{"compound": "amorphous SiO₂ (4.1 OH/nm²)", "system": "etch step (*O)SiF3 + H2O(g) → *OH + SiF3(OH)(g) (H2O breaking the last Si-O back bond; once the site has reacted with 1 HF), initial Si site coordination: 3 F at 1.56/1.57/1.57 Å + 1 O at 1.59 Å, A_cell = 1.45 nm²", "method": "r2SCAN+rVV10", "remark": "one patch of a glass that a learned potential made; one site of one small amorphous model; the surface is metastable, as it has a lower form", "Bader charge of the reacting Si atom at the transition state [e]": 3.38, "Bader charge of the reacting H atom at the transition state [e]": 0.66}
{"compound": "Al–Sb bond cleavage in Al(OH)₂(H₂O)-SbH₂ (a cluster model of AlSb) by OH⁻ in aqueous solution", "system": "3 additional explicit water molecules, 1 M etchant, hydrolysis", "method": "B3LYP-D4/C-PCM", "remark": "this method missed its lab check; the metal has fewer neighbors than in many solids, so may react far more easily than its film; the metal may hold too few waters; ωB97M-V's barriers on metals are below measured ones", "Gibbs free energy at 25 °C of the upper point relative to the lower point (points taken from the ωB97M-V barrier) [kJ mol⁻¹]": 3.1}
{"compound": "Ta_Ru in Ru(0001) (site depth 2.1 Å)", "method": "BEEF-vdW on rescaled rev-vdW-DF2 geometries", "remark": "the same calculation in rev-vdW-DF2 missed its lab check on pure metals", "reaction energy ΔE for host + Ta(s) → Ta-substituted host + Ru(s) [eV]": -1.17, "impurity segregation energy, E(this site) − E(same site type 4.2 Å deep) [eV]": -0.49}
{"compound": "reaction Ni(CH3NC(CH3)NCH2)(Me-amd)* → Ni(Me-amd)* + CH3NC(CH3)NCH2* on Ni-terminated δ-Ni2Si(100) (axes b < a < c)", "system": "Me-amd: N,N'-dimethylacetamidinate", "method": "RPBE//rev-vdW-DF2", "remark": "this method puts whole depositions too far uphill", "reaction energy relative to isolated adsorbed species, without coadsorbate interactions [eV]": -0.48}
{"compound": "polar o-HfO₂ with 6.25% of the cations replaced by Ti", "system": "film orientation (001), biaxial strain -2%, one Hf₃₀Ti₂O₆₄ SQS, switching path: uniform, via Pbcm, oxygen through the cation planes", "method": "r²SCAN", "remark": "not checked against measurements", "polarization reversal barrier [meV per formula unit]": 143.6, "energy of the switched state referenced to the as-built state, dopants staying on the same sites [meV per formula unit]": 0.1, "half the switched polarization along c [μC cm⁻²]": 67.6}
{"compound": "beta-Si₃N₄", "space_group": "P6₃/m", "system": "Ca_{Si} defect, defects of charge -2, no scattering by free electrons or holes, mean over crystal directions", "method": "PBEsol (partly with r2SCAN force constants) + T-matrix and Boltzmann transport", "remark": "the same calculation in r2SCAN missed its lab check on dopants that give free carriers; the defect's scattering is probably a little low; rough, as it's largely extrapolated to long waves; this method makes the pure crystal's conductivity far too high", "κ_L at room temperature with 1 × 10²¹ defects/cm³ [W m-1 K-1]": 15.6}
{"compound": "bixbyite In₂O₃", "system": "Vac_{In} defect, In site surrounded by 6 O atoms averaging 2.19 Å away, m_tot(q = +1) = 2 μB, m_tot(q = 0) = 1 μB", "method": "r2SCAN + one-dimensional multiphonon theory with HSE06 coupling", "remark": "the same atoms are lower as another defect; the host also self-traps holes; such values missed their lab check badly, and real capture can be far faster", "direct multiphonon hole capture cross-section at room temperature, charge state 0 [cm²]": 6.9e-16}
{"compound": "m-HfO₂", "system": "P_{O} defect, oxygen site having 3 hafnium neighbours, mean distance 2.08 Å, excess of spin-up over spin-down worth 0 μB at charge +3 and 1 μB at charge +2, charge +3 relaxed to a metastable form", "method": "DD-r2SCAN", "remark": "it has rearranged away from the named sites; one charge is never the lowest (negative U); one vibration describes it poorly; other motions may carry the capture; the host also self-traps holes; such barriers missed their lab check, and real ones can be far lower", "E_b (Marcus), hole capture, q = +2 [eV]": 0.33}
{"compound": "InGaZnO₄ (amorphous, low density, 5.24 g/cm³)", "system": "O atom (bonded to 2 In, 1 Ga and 1 Zn; 3.81 Å from the defect) at an O vacancy (charge +2; the missing O was bonded to 2 In and 2 Zn; nearest metals In at 2.4 Å, Zn at 2.4 Å, Zn at 2.5 Å, In at 2.7 Å and Ga at 3.4 Å)", "method": "HSE06 on r2SCAN geometries", "remark": "such values missed their lab check; a learned potential made the glass", "¹⁷O quadrupole coupling C_Q (eQV_zz/h) [MHz]": -2.52}
{"compound": "OH/H-terminated Si(100)-(2×1) (one of each per dimer, all OH on the same side of the dimer row)", "system": "surface O atom (bonded to H and Si; level with the surface's top heavy atom; one of 4 alike)", "method": "r2SCAN ΔSCF on r2SCAN+rVV10 geometries", "O 1s XPS binding energy on the vacuum scale with single-line experimental calibration [eV]": 536.60}
{"compound": "rock salt Al0.67Sc0.33N with compensating vacancies on 4.17% of the cation sites and compensating vacancies on 4.17% of the N sites", "system": "stress-free, one quasi-random Al30Sc16N46 cell", "method": "r2SCAN+rVV10", "effective coordination number of Al": 5.6, "average first-shell bond length of Al [Å]": 2.051, "effective coordination number of Sc": 5.6, "average first-shell bond length of Sc [Å]": 2.158, "effective coordination number of N": 5.5, "average first-shell bond length of N [Å]": 2.083}
{"compound": "one Ti atom adsorbed on 6% biaxially tensile-strained free-standing pristine monolayer 1H-MoS₂", "method": "r2SCAN+rVV10", "remark": "this method missed its lab check", "binding energy at the global-minimum site with respect to the free atom, positive if bound [eV]": 4.39, "relative energy of the deepest site (zero: Ti atom in its bulk) [eV]": 0.48}
{"compound": "fluorine-on-oxygen substitutional defect in amorphous indium-gallium-zinc oxide (In:Ga:Zn molar ratio of 1:3:6)", "system": "O site, original bond lengths 1.83 Å (Ga), 2.04 Å (Zn), 2.13 Å (In)", "method": "r²SCAN", "remark": "a learned potential made the glass; not checked against measurements; one site in one model", "energy of the oxygen vacancy filling reaction with half a molecule of F₂ (defect charge 0 unfilled and +1 filled, Fermi level at the conduction band minimum, negative if favoured) [eV]": -4.77, "energy of the oxygen vacancy filling reaction with half a molecule of F₂ (defect charge +2 unfilled and +1 filled, Fermi level at the conduction band minimum, negative if favoured) [eV]": -4.39}
{"compound": "Ca-substituted polar orthorhombic HfO₂ with Ca on 6.25% of cation sites and 3.12% of the O sites vacant to compensate it", "system": "(111) film, -2% biaxial strain, one Hf₃₀Ca₂O₆₂ SQS", "method": "r2SCAN+rVV10", "remark": "not checked against measurements", "ε_r^S (static, mean)": 19.9, "clamped out-of-plane dielectric constant of the film (static)": 21.7, "average high-frequency dielectric constant ε_∞": 4.62, "ε_11^S (static, a = long axis)": 17.9, "low-frequency dielectric constant along [010], clamped cell": 20.1, "κ along the polar axis c (static, fixed strain)": 21.7}
{"compound": "clean molybdenum (110) surface", "system": "reaction MoO2Cl2 → MoOCl2* + O* at a full inhibitor layer of aniline (bound by aniline → C6H6N* + ½ H2; 2.6 per nm²), 1.54 nm² supercell", "method": "optB88-vdW//r2SCAN+rVV10", "remark": "not checked against measurements; the adsorbed precursor is ionized, so this holds only at about one per cell; the inhibitors move aside, over an unknown barrier", "surface reaction barrier starting from the adsorbed state [eV]": 0.59}
{"compound": "Ge(100)-(2×1) with H-Ge-Ge-H surface dimers (one H per dimer atom)", "system": "1.28 nm² supercell", "method": "HSE06-D3(BJ)//r2SCAN+rVV10", "HOMO level of the slab relative to vacuum [eV]": -5.11, "E_LUMO of the slab relative to E_vac [eV]": -3.32}